[r2SCAN meta-GGA] HfW2GaC2 in P63/mmc, hexagonal: crystallographic density Dx = 13.81 g/cm3, ΔE vs. competing phases = 92 meV/atom, energy of cohesion = 7.08 eV per atom, Fermi-level density of states = 0.52 per eV per atom
[r2SCAN+rVV10] Fm-3m Pt(110) on P6222 NbSi2(10-10), fit 2: work of interfacial separation = 6.21 J m-2, shortest interatomic distance across the interface = 2.41 Å, work function of Pt minus that of NbSi2 = 0.687 eV
[r2SCAN+rVV10 with HSE06 band edges] Pnma Cs2S(001) on Pnma CaSnO3(010): valence band discontinuity ΔEv (positive if higher in Cs2S) = 2.05 eV, conduction band discontinuity ΔEc (positive if higher in Cs2S) = 1.06 eV
[r2SCAN+rVV10 with HSE06 band edges] ZnAl2O4(100) (Fd-3m)/ZnCr2O4(100) (Fd-3m) stack: valence band discontinuity ΔEv (positive if higher in ZnAl2O4) = -1.15 eV, conduction band discontinuity ΔEc (positive if higher in ZnAl2O4) = 0.629 eV
[r2SCAN meta-GGA] Ti3Hg3B4 in P-3m1: cell volume per atom = 13.2 Å³/atom
[r2SCAN+rVV10] CaSnO3(001) (Pnma)/Bi2Al4O9(010) (Pbam) interface: work of interfacial separation = 0.482 J m-2, shortest interatomic distance across the interface = 2.40 Å, interface dipole Δ = 0.319 eV
[r2SCAN with HSE06 band edges] CdS(000-1) contacted by Er (remark: this method failed a lab check: a barrier's change between two contacts on one III–V crystal; this method failed a lab check: a barrier's change between two nitrides or other such compounds on Si or Ge; 4f levels left out): φBn = 0.489 eV, φBp = 1.67 eV
[HSE06 + spin-orbit coupling] Ga0.3125In0.6875As–GaSb0.375As0.625 heterointerface, strained to In0.625Al0.375As (001): conduction band discontinuity ΔEc (positive if higher in GaSb0.375As0.625) = 0.425 eV, valence band discontinuity ΔEv (positive if higher in Ga0.3125In0.6875As) = -0.344 eV, computed band gap of Ga0.3125In0.6875As = 0.464 eV, computed band gap of GaSb0.375As0.625 = 0.545 eV
[r2SCAN+rVV10 with HSE06 band edges] R-3m NaHF2(01-12) on Fd-3m ZnGa2O4(110): valence band discontinuity ΔEv (positive if higher in NaHF2) = -2.51 eV, conduction band discontinuity ΔEc (positive if higher in NaHF2) = 2.48 eV
[HSE06 hybrid DFT] VW3C4 in P63/mmc, hexagonal: computed energy band gap = 0.00 eV
[r2SCAN+rVV10] NaMgF3(001) (Pnma)/La2Si2O7(011) (P21/c) interface: work of interfacial separation = 0.877 J m-2, shortest interatomic distance across the interface = 2.05 Å, interface dipole Δ = 2.52 eV
[r2SCAN meta-GGA] MgVO2 in R-3m, rhombohedral: enthalpy of formation = -2.60 eV per atom
[r2SCAN+rVV10 with HSE06 band edges] La2O2S(0001) (P-3m1)/Th2N2Te(101) (I4/mmm) stack, fit 2: valence band discontinuity ΔEv (positive if higher in La2O2S) = -1.63 eV, conduction band discontinuity ΔEc (positive if higher in La2O2S) = 0.405 eV
[r2SCAN+rVV10] P42/mnm RuO2(100) on Pnma Ru2Si(010): work of interfacial separation = 2.89 J m-2, shortest interatomic distance across the interface = 1.69 Å, work function of RuO2 minus that of Ru2Si = 0.951 eV
[r2SCAN+rVV10] WN(10-10) (P-6m2)/RbH(100) (Fm-3m) interface (remark: this method failed a lab check: work of separation): work of interfacial separation = 0.366 J m-2
[r2SCAN+rVV10 with HSE06 band edges] MgAl2O4(110) (Fd-3m)/ZnAl2O4(110) (Fd-3m) stack: valence band discontinuity ΔEv (positive if higher in MgAl2O4) = -0.505 eV, conduction band discontinuity ΔEc (positive if higher in MgAl2O4) = 0.726 eV